Computed values

[TASK] Al3GaBP5 (Cm): calculated Eg^dir = 1.744 eV
[DD-r²SCANH] ordered MgSn0.5Si0.5N2 (I-42m), at 4.5 GPa: calculated Eg^dir = 4.027 eV
[HSE06] BaAg2GeS4 (I222): calculated Eg^dir = 2.020 eV
[MN15-L] LiCN (lithium cyanide) (Pnma): calculated Eg^dir = 5.680 eV